Simulation summary

Within r2SCAN+U, Li10Ni27Sn3O40 (P1) is found to have a calculated Eg (direct) of 0.50 eV.
Within r2SCANh, YAlCl6 (P312) is found to have an atomic volume of 28.1 A^3/atom.